Calculations on CuCoAs$_2$O$_7$ (space group P1, triclinic) with r2SCAN+U and HSE06 (remark: signs depend on the cell's orientation) yield a piezo constant e21 of 0.14 C/m2, a piezo constant e22 of 0.31 C/m2, a piezo constant e23 of 0.30 C/m2, a piezo constant e24 of -0.21 C/m2, a piezo constant e25 of 0.27 C/m2 and a piezo constant e26 of 0.02 C/m2.
With r2SCAN+rVV10 and r2SCAN, we obtain for cinnabar (HgS) (space group P3221) (remark: signs depend on the cell's orientation) a piezo constant e11 of 0.28 C/m2 and a piezo constant e14 of -0.20 C/m2.
With r2SCAN, we obtain for MgZn$_2$Se$_3$ (space group Cc, monoclinic) (remark: signs depend on the cell's orientation) a piezo constant e31 of 0.05 C/m2, a piezo constant e32 of 0.06 C/m2, a piezo constant e33 of -0.11 C/m2 and a piezo constant e35 of 0.00 C/m2.
With r2SCAN, we obtain for Ag2BiO3 (space group Pnn2) (remark: signs depend on the cell's orientation) a piezo constant e15 of -0.45 C/m2, a piezo constant e24 of 0.34 C/m2, a piezo constant e31 of 0.39 C/m2, a piezo constant e32 of 0.14 C/m2 and a piezo constant e33 of 1.56 C/m2.
With r2SCAN+U and HSE06, we obtain for K$_2$FeP$_2$O$_7$ (space group P$\bar{4}$2$_1$m, tetragonal) (remark: signs depend on the cell's orientation) a piezo constant e14 of -0.03 C/m2 and a piezo constant e36 of -0.14 C/m2.
With r2SCAN+rVV10 and r2SCAN, we obtain for CdInPS (space group R3m, rhombohedral) (remark: signs depend on the cell's orientation) a piezo constant e15 of -0.11 C/m2, a piezo constant e22 of -0.14 C/m2, a piezo constant e31 of -0.08 C/m2 and a piezo constant e33 of 0.28 C/m2.
With r2SCAN+U and HSE06, we obtain for ZnMn$_2$GeO$_6$ (space group R3, rhombohedral) (remark: signs depend on the cell's orientation) a piezo constant e11 of 0.20 C/m2, a piezo constant e14 of -0.16 C/m2, a piezo constant e15 of -0.29 C/m2, a piezo constant e22 of -0.20 C/m2, a piezo constant e31 of -0.91 C/m2 and a piezo constant e33 of -1.10 C/m2.
Calculations on Zn$_2$GaSbO$_6$ (space group R3, rhombohedral) with r2SCAN (remark: signs depend on the cell's orientation) yield a piezo constant e11 of -0.11 C/m2, a piezo constant e14 of 0.02 C/m2, a piezo constant e15 of -0.17 C/m2, a piezo constant e22 of 0.05 C/m2, a piezo constant e31 of -0.17 C/m2 and a piezo constant e33 of 0.67 C/m2.
Calculations on AlSiP (space group P3m1, trigonal) with r2SCAN (remark: signs depend on the cell's orientation) yield a piezo constant e15 of 0.00 C/m2, a piezo constant e22 of -0.01 C/m2, a piezo constant e31 of -0.02 C/m2 and a piezo constant e33 of 0.04 C/m2.
Calculations on C$_2$H$_6$KN$_4$O$_4$P (space group Fdd2, orthorhombic) with r2SCAN+rVV10 and r2SCAN (remark: signs depend on the cell's orientation) yield a piezo constant e15 of -0.10 C/m2, a piezo constant e24 of -0.06 C/m2, a piezo constant e31 of 0.00 C/m2, a piezo constant e32 of -0.04 C/m2 and a piezo constant e33 of -0.10 C/m2.
With r2SCAN, we obtain for Li2CdGeO4 (space group Pmn21) (remark: signs depend on the cell's orientation) a piezo constant e15 of 0.36 C/m2, a piezo constant e24 of 0.40 C/m2, a piezo constant e31 of 0.57 C/m2, a piezo constant e32 of 0.50 C/m2 and a piezo constant e33 of -1.01 C/m2.
Calculations on SrCuIrO$_6$ (space group C2, monoclinic) with r2SCAN and HSE06 (remark: signs depend on the cell's orientation) yield a piezo constant e34 of -0.30 C/m2 and a piezo constant e36 of 0.14 C/m2.
Calculations on cubic YOF (space group F-43m) with r2SCAN (remark: signs depend on the cell's orientation) yield a piezo constant e14 of -0.83 C/m2.
Calculations on CuIn$_5$Se$_4$S$_4$ (space group P$\bar{4}$2m, tetragonal) with r2SCAN+rVV10 and r2SCAN (remark: signs depend on the cell's orientation) yield a piezo constant e14 of -0.36 C/m2 and a piezo constant e36 of -0.25 C/m2.
With r2SCAN+rVV10 and r2SCAN, we obtain for Ga$_2$AlSb$_3$ (space group I$\bar{4}$m2, tetragonal) (remark: signs depend on the cell's orientation) a piezo constant e15 of -0.17 C/m2 and a piezo constant e31 of -0.17 C/m2.
With r2SCAN, we obtain for Sr$_6$Y$_2$Al$_4$O$_{15}$ (space group C2, monoclinic) (remark: signs depend on the cell's orientation) a piezo constant e34 of 0.08 C/m2 and a piezo constant e36 of 0.10 C/m2.
Calculations on B$_3$AsO$_6$ (space group C2, monoclinic) with r2SCAN (remark: signs depend on the cell's orientation) yield a piezo constant e14 of 0.37 C/m2, a piezo constant e16 of -0.67 C/m2, a piezo constant e21 of -0.54 C/m2, a piezo constant e22 of -0.40 C/m2, a piezo constant e23 of -0.33 C/m2 and a piezo constant e25 of 0.12 C/m2.
Calculations on ordered In$_{0.5}$Al$_{0.5}$N (space group Pna2$_1$, orthorhombic) with r2SCAN (remark: signs depend on the cell's orientation) yield a piezo constant e15 of -0.44 C/m2, a piezo constant e24 of -0.40 C/m2, a piezo constant e31 of -0.60 C/m2, a piezo constant e32 of -0.61 C/m2 and a piezo constant e33 of 1.20 C/m2.
Calculations on V$_3$S$_5$ (space group P1, triclinic) with r2SCAN+U and PBEsol+U (remark: signs depend on the cell's orientation) yield a piezo constant e31 of -0.16 C/m2, a piezo constant e32 of 0.39 C/m2, a piezo constant e33 of 0.44 C/m2, a piezo constant e34 of -0.29 C/m2, a piezo constant e35 of -0.22 C/m2 and a piezo constant e36 of -0.26 C/m2.
Calculations on ordered AlSb$_{0.5}$P$_{0.5}$ (space group P$\bar{4}$m2, tetragonal) with r2SCAN+rVV10 and r2SCAN (remark: signs depend on the cell's orientation) yield a piezo constant e15 of -0.07 C/m2 and a piezo constant e31 of -0.06 C/m2.
With r2SCAN, we obtain for LiIO3 (space group Pna21) (remark: signs depend on the cell's orientation) a piezo constant e15 of 0.71 C/m2, a piezo constant e24 of 0.79 C/m2, a piezo constant e31 of 0.54 C/m2, a piezo constant e32 of 0.45 C/m2 and a piezo constant e33 of 0.70 C/m2.
Calculations on ordered ZnSe$_{0.8}$S$_{0.2}$ (space group R3m, rhombohedral) with r2SCAN (remark: signs depend on the cell's orientation) yield a piezo constant e15 of 0.01 C/m2, a piezo constant e22 of 0.01 C/m2, a piezo constant e31 of 0.01 C/m2 and a piezo constant e33 of -0.04 C/m2.
With r2SCAN+rVV10 and r2SCAN, we obtain for ZnBeTe$_2$ (space group Pmc2$_1$, orthorhombic) (remark: signs depend on the cell's orientation) a piezo constant e15 of 0.03 C/m2, a piezo constant e24 of 0.02 C/m2, a piezo constant e31 of 0.03 C/m2, a piezo constant e32 of 0.04 C/m2 and a piezo constant e33 of -0.19 C/m2.
Calculations on AgAlGeS$_4$ (space group I$\bar{4}$, tetragonal) with r2SCAN (remark: signs depend on the cell's orientation) yield a piezo constant e14 of -0.16 C/m2, a piezo constant e15 of -0.11 C/m2, a piezo constant e31 of 0.02 C/m2 and a piezo constant e36 of -0.20 C/m2.